First-principles data

* *CCHCH(O)CHCC + *O → *CCHCH(O)CCC + *OH on Ru(10-11): r2SCAN+rVV10//rev-vdW-DF2 (remark: the same calculation in rev-vdW-DF2 missed its lab check; the barrier may be too low, as DFT didn't follow the whole path) activation energy E_a (reference: reactants adsorbed separately) 1.86 eV
* *CHCHCHCHCHCC + *O → *CCHCHCHCHCC + *OH on Mo(110): RPBE//rev-vdW-DF2 activation energy E_a (reference: reactants adsorbed separately) 1.63 eV